amorphous ternary oxide containing gallium and zinc in a mole ratio of 1 to 5, Zn atom (bonded to 4 O; 2.29 Å from the defect) at interstitial H (charge +1; as a hydroxyl; nearest metals Zn at 2.3 Å, Zn at 2.3 Å, Zn at 2.4 Å, Zn at 2.6 Å and Zn at 2.9 Å); HSE06 on r2SCAN geometries (remark: such values missed their lab check; a learned potential made the glass); ⁶⁷Zn NQCC (C_Q) -16.2 MHz